Computed values

We ran r2SCAN ΔSCF on r2SCAN+rVV10 geometries on a surface Ni atom (bonded to 4 Si, and to Ga of the adsorbate; 0.1 Å above the adsorbate-free surface's top heavy atom) beside reacted GaEt3 (split into C2H5Ga (on Ni) and 2 × C2H5 (on Si)) on bare NiSi (010) substrate (Pnma axes, b < a, c) (surface coverage 0.89 nm⁻²) (remark: its lab check passed, but had no case like this; the thin slab distorts; the surface is metastable, as it has a lower form; its calibration, in a metal, may not carry over; other products may be lower) and found that its Ni 2p3/2 binding energy (referenced to the Fermi level, calibrated to one measured line) is 853.32 eV.
When a surface Ni atom (bonded to 6 Al and 4 Ni, and to C of the adsorbate; 0.1 Å below the adsorbate-free surface's top heavy atom; one of 2 alike) beside reacted GaEt3 (split into C4H10Ga (on Al and Ni) and C2H5 (on Al and Ni)) on clean NiAl(110) surface (surface coverage 1.08 nm⁻²) is calculated with RPBE ΔSCF on r2SCAN+rVV10 geometries (remark: its lab check passed, but had no case like this; other products may be lower), the Ni 2p3/2 binding energy (referenced to the Fermi level, calibrated to one measured line) is 852.45 eV and the Ni 2p3/2 BE shift from the substrate signal is -0.43 eV.